We ran scalar-relativistic r2SCAN on a two-atom system of uncharged Sc and Ti in free space (lowest electronic state found, unrestricted calculation) and found that its ⟨S²⟩ value at R = 0.5 Å is 0.75, its ⟨S²⟩ value at R = 0.6 Å is 0.75, its ⟨S²⟩ value at R = 0.7 Å is 0.75, its ⟨S²⟩ value at R = 0.8 Å is 0.75, its ⟨S²⟩ value at R = 0.9 Å is 0.75 and its ⟨S²⟩ value at R = 1 Å is 3.76.

We ran r2SCAN+rVV10 on the reaction [Cl]* + Hf(NMe2)4 → NMe2* + [Cl]Hf(NMe2)3 (Hf(NMe2)4 = tetrakis(dimethylamido)hafnium) at a full inhibitor layer of trichloro(propyl)silane (bound by Si(nPr)Cl3 → SiC3H7* + 3 Cl*; 1.3 per nm²) on clean W(110) (1.48 nm² supercell) (remark: not checked against measurements; from a constrained structure, not a true saddle) and found that its saddle-point energy relative to the isolated reactants is -0.91 eV and its reaction barrier from the adsorbed state is 0.65 eV.

When the aqueous equilibrium [InCl2(H2O)4]⁺ ⇌ [InCl2(OH)(H2O)3] + H⁺ is calculated with ωB97M-V/SMD//B3LYP-D4 with 12 explicit outer waters (remark: this method missed its lab check; the method's mean absolute error on like measurements is 1.6 log units), the pK_a at 25 °C is 7.5 and the standard Gibbs energy of reaction (ΔrG°) at 25 °C is 43.0 kJ/mol.

When zinc blende AlN with Ca on 25% of the cation sites and Zr on 25% of the cation sites (stress-free, one quasi-random Al24Ca12Zr12N48 cell) is calculated with r2SCAN+rVV10, the ECN of N is 3.3 and the average length of bonds to N is 1.987 Å.

We ran ωB97M-V//ωB97X-D3(BJ) on gaseous RhBr4 (name: rhodium tetrabromide) (remark: spin-contaminated) and found that its cation relaxation energy (E_relaxed − E_neutral geometry) is -0.41 eV.

When near-interface Si dangling bond (back bonds: 2 Si, 1 O) in a HfO₂/SiO₂/Si(001) stack (0.6 Å into the Si from interface 1, the upper (001) face of Si against SiO2, total charge 0, reaction: Si-H + HCl → Si-Cl + H2) is calculated with r2SCAN+rVV10 (remark: one path at one site in one model; the products have a lower arrangement; not checked against measurements), the product-state energy referenced to the isolated neutral passivated defect and gaseous HCl is -0.35 eV.

When the ligand transfer F* + HCl → Cl* + HF, which hands Cl to a top Ga atom (originally bonded to 3 F and 2 O) on F-terminated β-Ga₂O₃(010) (11.6 F/nm²) (1.37 nm² surface cell) is calculated with rev-vdW-DF2//r2SCAN+rVV10 (remark: r2SCAN+rVV10 missed its lab check on barriers; a higher saddle may lie on the way; the saddle covers only a later part of the step; the saddle may be that of another motion; the surface is metastable, as it has a lower form), the activation barrier from the start of the path is 0.10 eV, the ΔETS (relative to the separated reactants) is -0.53 eV and the overall activation energy with desorption included, taken as the largest climb from any state to a later one is 0.92 eV.

When an O atom (bonded to 1 In and 2 Ga; 2.52 Å from the defect) at an O vacancy holding two H (charge 0; as two H on metals; the missing O was bonded to 1 In and 3 Ga; nearest metals Ga at 2.1 Å, Ga at 2.1 Å, In at 2.3 Å, Ga at 2.8 Å and In at 3.5 Å) in amorphous indium-gallium oxide (1:5 In:Ga) is calculated with r2SCAN (remark: such values missed their lab check; a learned potential made the glass), the oxygen-17 quadrupolar coupling C_Q is 4.49 MHz and the EFG asymmetry parameter η is 0.47.

We ran r2SCAN on amorphous indium gallium zinc oxide (In:Ga:Zn = 5:1:6 in atomic ratio) with interstitial hydrogen (averaged over sites) (remark: a learned potential made the glass; not checked against measurements; some of its traps are shallow in r2SCAN, and may ionise in a larger cell) and found that its energy of a hydroxyl with two nearby trapped electrons relative to the hydride in charge state -1 is -0.44 eV.

When β-Ga2O3 (C2/m) with Sn on 8.33% of the Ga sites (3.2×10²¹ cm⁻³) (periodic array of neutral dopants, site beside 6 O, at the undoped r2SCAN lattice, site symmetry m, no spin-orbit coupling) is calculated with HSE06 on r2SCAN geometries (remark: this method missed its lab check), the optical effective mass along a of the undoped host in the rigid-band approximation at the same electron concentration is 0.591 m_e, the rigid-band optical effective mass of the undoped host along the b axis at the same electron density is 0.556 m_e and the optical mass m*_opt normal to the ab plane (undoped host, rigid bands, same electron concentration) is 0.546 m_e.

When a N_{O} center in monoclinic HfO₂ (lowest-energy configuration for each charge state) is calculated with DD-r2SCAN (remark: the supercell may bias an open shell's anisotropy; not checked against measurements), the lowest principal value of the elastic dipole tensor for q = +2, EF = E_VBM (positive = expansive) is -0.6 eV, the median eigenvalue of Pij for q = +2 and EF = Ev (positive = lattice expansion) is 5.0 eV and the maximum eigenvalue of the elastic dipole tensor Pij for q = +2 and EF = E_VBM (positive = expansive) is 10.0 eV.

We ran r2SCAN on an O vacancy in a stack of monoclinic HfO2(010) between W(110) electrodes (9.7 Å from the electrode's outer plane at interface 1, in the monoclinic HfO2, at a site bonded to 3 Hf, 9.4×10¹³ per cm²) (remark: one site in one model; not checked against measurements) and found that its ΔEf at the gate-electrode Fermi level, O₂ molecules as reference is 6.82 eV, its energy change on transferring O from this site to an interstitial site within the gate metal (negative if favorable) is 7.11 eV and its O transfer energy from this site to the nearer interface (negative = favourable) is 1.75 eV.

When an O atom (bonded to 1 In and 2 Ga; 3.45 Å from the defect) at an O vacancy (charge +2; the missing O was bonded to 1 In, 1 Ga and 1 Zn; nearest metals In at 2.8 Å, Zn at 2.9 Å, Ga at 3.1 Å, In at 3.3 Å and Ga at 3.5 Å) in amorphous In-Ga-Zn oxide (In:Ga:Zn = 2:3:1) is calculated with LAK on r2SCAN geometries (remark: such values missed their lab check; a learned potential made the glass; includes a lasting rearrangement of the glass), the oxygen-17 quadrupolar coupling C_Q is 5.38 MHz.

We ran LAK on an O vacancy in a stack of orthorhombic Hf0.5Zr0.5O2 between W(001) electrodes (orthorhombic Hf₀.₅Zr₀.₅O₂ side of interface 1, 6.8 Å from the outer electrode plane, site with 2 Hf and 1 Zr nearest neighbors, sheet density 7.5×10¹³ cm⁻²) (remark: one site in one model; another charge is nearly as low) and found that its charge state at the electrode Fermi level is -1 e and its electrons donated by the defect to the electrode (Bader) is -0.23.

We ran PBEsol on the band of the antisymmetric C-H stretch of CH3 bonded to Si (2 modes per cell) at the reacting site after the step O-H* + SiMe2(NMe2)2 → O-SiMe(NMe2)2* + CH4 on SiO₂(101) (α-cristobalite, 4.9 single silanols/nm²) (cell area 1.6 nm²) (remark: the product may have lower forms) and found that its average length of the stretching bonds is 1.104 Å.

We ran ωB97X-D3(BJ) on gaseous Co(NO) (name: nitrosylcobalt) (remark: a ground state's spin is unsure; lacks the spin-orbit correction) and found that its Co partial atomic charge (Hirshfeld) is 0.26 e and its Hirshfeld charge on the nitrosyl ligand is -0.26 e.